First-principles data

Q: What does r2SCAN+U give for Sr2FeNpO6 in No. 14?
A: The theoretical direct band gap is 1.34 eV.

Task: estimate the r2SCANh result for Mg2ZnBe2Se5 in No. 1.
Answer: theoretical direct band gap 3.92 eV, density 4.06 g/cc and energy relative to competing phases 40 meV atom⁻¹

Task: estimate the r2SCAN meta-GGA result for RbAuBr2 in No. 121.
Answer: r2SCAN high-frequency relative permittivity 3.67

Task: estimate the DFT (PBE) result for NaAuS in No. 70.
Answer: magnetic moment per atom 0.00 μB/atom

Q: What does r2SCAN meta-GGA give for V5InC4 in No. 166?
A: The formation energy per atom is -0.51 eV atom⁻¹.

Task: estimate the r2SCAN meta-GGA result for ReO(PO4) in No. 2.
Answer: largest site-resolved magnetic moment 0.85 μ_B, μ0M 0.00 T and energy of the lowest non-ferromagnetic order relative to the ferromagnetic state -44 meV per magnetic atom

Task: estimate the r2SCAN meta-GGA result for YNiMn2O6 in No. 71.
Answer: formation energy per atom -2.32 eV atom⁻¹

Q: What does DFT (PBE) give for Y2Mn3IrSi4 in No. 12?
A: The cell volume per atom is 15.9 Å^3/atom.

Task: estimate the r2SCAN+rVV10 result for NaCo2InS4 in No. 164.
Answer: theoretical direct band gap 1.07 eV

Task: estimate the HSE06 hybrid DFT result for RbTl4F5 in No. 87.
Answer: theoretical band gap Eg 3.69 eV

Task: estimate the r2SCAN meta-GGA result for La2NiRuO6 in P21/c.
Answer: density 7.20 g/cc and energy of cohesion 6.08 eV atom⁻¹

Task: estimate the r2SCAN meta-GGA result for ZrTiCu2 in P4mm.
Answer: formation energy per atom -0.11 eV atom⁻¹